GaAs, phosphorus interstitial (P<sub>i</sub>)
functional: r²SCAN
shortest P–Ga bond length, q = +1: 2.21 angstrom
shortest P–Ga bond length, q = 0: 2.26 angstrom
shortest P–Ga bond length, q = -1: 2.21 angstrom